At the r²SCAN with semicore states level, the 36 In atoms in amorphous indium gallium oxide with an atomic In:Ga ratio of 1:1 (quenched, defect-free, sample ID 5) (remark: such values missed their lab check, which had only other elements; a learned potential made the glass) shows an avg. ¹¹⁵In QCC magnitude (C_Q, all sites) of 211 MHz, a mean absolute ¹¹⁵In quadrupolar coupling constant C_Q over the 20 sites coordinated by 5 O atoms of 211 MHz and a mean absolute ¹¹⁵In quadrupolar coupling constant C_Q over the 15 sites coordinated by 6 O atoms of 207 MHz.
At the r²SCAN with semicore states level, the 28 In atoms in amorphous In-Ga-Zn-O (In:Ga:Zn = 2:1:2) (quenched, defect-free, sample ID 7) (remark: such values missed their lab check, which had only other elements; a learned potential made the glass) shows an avg. ¹¹⁵In QCC magnitude (C_Q, all sites) of 228 MHz, a mean absolute ¹¹⁵In quadrupolar coupling constant C_Q over the 3 sites coordinated by 4 O atoms of 258 MHz, a mean absolute ¹¹⁵In quadrupolar coupling constant C_Q over the 9 sites coordinated by 5 O atoms of 250 MHz and a mean absolute ¹¹⁵In quadrupolar coupling constant C_Q over the 16 sites coordinated by 6 O atoms of 209 MHz.